Simulation summary

Compound	System	Theory	Remark	Isotropic ⁶⁷Zn hyperfine coupling [MHz]	Principal ⁶⁷Zn hyperfine value (smallest in size) [MHz]	Principal ⁶⁷Zn hyperfine value (middle in size) [MHz]	Principal ⁶⁷Zn hyperfine value (largest in size) [MHz]
a-GaZnO (Ga:Zn = 1:2)	Zn atom (neighbours O at 1.82, 1.93 and 2.05 Å; nearest metal Zn at 2.51 Å; 2.3 Å from the defect) at an O vacancy (charge +1; the missing O was bonded to 1 Ga and 3 Zn; nearest metals Zn at 2.0 Å, Zn at 2.1 Å, Zn at 2.3 Å, Zn at 3.0 Å and Ga at 3.0 Å)	LAK on r2SCAN geometries	not checked against measurements; a learned potential made the glass; the isotropic part lacks core polarization; this form is never the stable one in HSE06	81.0	70.0	75.0	98.0
amorphous In-Zn oxide (In:Zn = 1:2)	Zn atom (neighbours O at 2.00, 2.01, 2.03, 2.31, 2.33 and 2.45 Å; nearest metal Zn at 2.81 Å; 4.63 Å from the defect) at an O vacancy (charge +1; the missing O was bonded to 2 In and 1 Zn; nearest metals Zn at 1.7 Å, In at 1.8 Å, In at 2.3 Å, In at 3.3 Å and Zn at 3.6 Å)	LAK on r2SCAN geometries	not checked against measurements; a learned potential made the glass; the isotropic part lacks core polarization; this form is never the stable one in HSE06	5.6	5.1	5.2	6.5
low-density a-InGaZnO4 (ρ = 4.75 g/cm³)	Zn atom (neighbours O at 1.86, 1.88 and 2.02 Å; H at 1.65 Å; nearest metal Ga at 3.06 Å; 1.65 Å from the defect) at interstitial H (charge 0; as H on metal; nearest metals Zn at 1.6 Å, In at 2.1 Å, Zn at 3.2 Å, In at 3.5 Å and Ga at 3.6 Å)	LAK on r2SCAN geometries	a learned potential made the glass; the structure isn't a minimum in HSE06; the isotropic part lacks core polarization; this form is never the stable one in HSE06	-78.0	-63.0	-68.0	-103
a-GaZnO (Ga:Zn = 1:1)	Zn atom (neighbours O at 1.88, 1.94 and 1.94 Å; nearest metal Ga at 2.80 Å; 2.35 Å from the defect) at an O vacancy holding one H (charge 0; as H on metal; the missing O was bonded to 1 Ga and 3 Zn; nearest metals Zn at 1.7 Å, Zn at 2.0 Å, Ga at 2.2 Å, Zn at 2.3 Å and Ga at 3.3 Å)	LAK on r2SCAN geometries	not checked against measurements; a learned potential made the glass; the isotropic part lacks core polarization; this form is never the stable one in HSE06	31.0	22.0	29.0	42.1
a-InZnO (In:Zn = 1:5)	Zn atom (neighbours O at 1.90, 1.95 and 2.09 Å; nearest metal Zn at 2.66 Å; 1.29 Å from the defect) with the most spin in its sphere at an O vacancy (charge +1; the missing O was bonded to 1 In and 3 Zn; nearest metals Zn at 1.3 Å, Zn at 1.7 Å, Zn at 2.3 Å, In at 2.6 Å and Zn at 3.3 Å)	LAK on r2SCAN geometries	not checked against measurements; a learned potential made the glass; it may ionize in a larger cell; the isotropic part lacks core polarization; this form is never the stable one in HSE06	264	252	256	285
a-In–Ga–Zn–O with cation ratio In:Ga:Zn = 1:1:4	Zn atom (neighbours O at 1.92, 1.96 and 1.98 Å; nearest metal Zn at 2.74 Å; 1.99 Å from the defect) with the most spin in its sphere at an O vacancy (charge +1; the missing O was bonded to 4 Zn; nearest metals Zn at 2.0 Å, Zn at 2.1 Å, Zn at 2.2 Å, Zn at 3.2 Å and Zn at 3.3 Å)	DFT-r2SCAN	not checked against measurements; a learned potential made the glass; the isotropic part lacks core polarization; this form is never the stable one in HSE06	229	218	220	248
a-GaZnO (Ga:Zn = 1:5)	Zn atom (neighbours O at 1.87, 1.92, 2.16 and 2.20 Å; nearest metal Zn at 2.84 Å; 4.93 Å from the defect) at an O vacancy (charge +1; the missing O was bonded to 4 Zn; nearest metals Zn at 1.6 Å, Zn at 2.1 Å, Zn at 2.7 Å, Zn at 2.7 Å and Ga at 3.2 Å)	DFT-r2SCAN	not checked against measurements; a learned potential made the glass; the isotropic part lacks core polarization; this form is never the stable one in HSE06	8.8	7.8	8.6	9.9
a-GaZnO (Ga:Zn = 2:1)	Zn atom (neighbours O at 1.95, 1.95, 1.99 and 2.03 Å; nearest metal Ga at 2.93 Å; 2.83 Å from the defect) at interstitial H (charge 0; as H on metal; nearest metals Zn at 1.8 Å, Zn at 1.9 Å, Zn at 2.8 Å, Zn at 3.1 Å and Ga at 3.3 Å)	DFT-r2SCAN	a learned potential made the glass; the isotropic part lacks core polarization; this form is never the stable one in HSE06	-3.6	-3.3	-3.5	-3.9
a-GaZnO (Ga:Zn = 5:1)	Zn atom (neighbours O at 1.91, 1.91, 1.95 and 2.48 Å; nearest metal Ga at 3.02 Å; 4.51 Å from the defect) at an O vacancy (charge +1; the missing O was bonded to 3 Ga; nearest metals Ga at 1.7 Å, Ga at 1.8 Å, Ga at 2.3 Å, Ga at 3.4 Å and Ga at 3.4 Å)	LAK on r2SCAN geometries	not checked against measurements; a learned potential made the glass; the isotropic part lacks core polarization; this form is never the stable one in HSE06	10.8	9.6	10.7	12.2
a-InZnO (In:Zn = 1:3)	Zn atom (neighbours O at 1.94, 1.97, 2.03 and 2.24 Å; nearest metal Zn at 2.75 Å; 2.28 Å from the defect) at an O vacancy (charge +1; the missing O was bonded to 2 In and 2 Zn; nearest metals In at 1.8 Å, Zn at 2.3 Å, In at 2.6 Å, Zn at 3.2 Å and Zn at 3.3 Å)	HSE06 on r2SCAN geometries	not checked against measurements; a learned potential made the glass; it may ionize in a larger cell; the isotropic part lacks core polarization; this form is never the stable one in HSE06	18.2	16.1	17.2	21.2
a-In–Ga–Zn–O with cation ratio In:Ga:Zn = 1:1:2	Zn atom (neighbours O at 1.87, 1.96, 1.99 and 2.01 Å; nearest metal Zn at 2.90 Å; 2.32 Å from the defect) at an O vacancy (charge +1; the missing O was bonded to 1 In, 1 Ga and 2 Zn; nearest metals In at 1.6 Å, Zn at 2.3 Å, Zn at 2.5 Å, Ga at 2.7 Å and Zn at 3.5 Å)	DFT-r2SCAN	not checked against measurements; a learned potential made the glass; the isotropic part lacks core polarization; this form is never the stable one in HSE06	-8.7	-7.6	-8.4	-10.2
a-In–Ga–Zn–O with cation ratio In:Ga:Zn = 1:3:6	Zn atom (neighbours O at 1.94, 2.04, 2.06 and 2.16 Å; nearest metal Ga at 3.02 Å; 4.23 Å from the defect) at an O vacancy (charge +1; the missing O was bonded to 1 Ga and 2 Zn; nearest metals Ga at 1.6 Å, Zn at 1.7 Å, Zn at 2.6 Å, Ga at 3.0 Å and Zn at 3.7 Å)	LAK on r2SCAN geometries	not checked against measurements; a learned potential made the glass; the isotropic part lacks core polarization; this form is never the stable one in HSE06	2.4	1.9	2.5	2.9
a-In–Ga–Zn–O with cation ratio In:Ga:Zn = 5:1:6	Zn atom (neighbours O at 1.96, 1.97, 2.14, 2.14 and 2.15 Å; nearest metal Zn at 2.85 Å; 4.08 Å from the defect) at interstitial H (charge 0; as H on metal; nearest metals Zn at 1.7 Å, Zn at 1.7 Å, In at 3.0 Å, Ga at 3.3 Å and Zn at 3.7 Å)	DFT-r2SCAN	a learned potential made the glass; the structure isn't a minimum in HSE06; the isotropic part lacks core polarization; this form is never the stable one in HSE06	-13.8	-10.7	-13.1	-17.5
a-InZnO (In:Zn = 1:1)	Zn atom (neighbours O at 1.93, 1.96 and 1.97 Å; nearest metal In at 3.07 Å; 1.89 Å from the defect) at an O vacancy (charge +1; the missing O was bonded to 2 In and 3 Zn; nearest metals Zn at 1.9 Å, In at 2.2 Å, Zn at 2.4 Å, Zn at 2.6 Å and In at 2.6 Å)	DFT-r2SCAN	not checked against measurements; a learned potential made the glass; it may ionize in a larger cell; the isotropic part lacks core polarization; this form is never the stable one in HSE06	128	118	122	143
a-In–Ga–Zn–O with cation ratio In:Ga:Zn = 2:1:2	Zn atom (neighbours O at 1.89, 2.00, 2.00 and 2.04 Å; H at 1.95 Å; nearest metal Zn at 2.96 Å; 1.95 Å from the defect) at interstitial H (charge 0; as H on metal; nearest metals Zn at 1.7 Å, Zn at 2.0 Å, In at 3.1 Å, Ga at 3.1 Å and Zn at 3.3 Å)	LAK on r2SCAN geometries	a learned potential made the glass; the structure isn't a minimum in HSE06; the isotropic part lacks core polarization; this form is never the stable one in HSE06	-29.3	-19.8	-29.9	-38.1